First-principles data

With r2SCAN meta-GGA, we obtain for ReTaB (No. 51) a volume of 12.5 Å³/atom.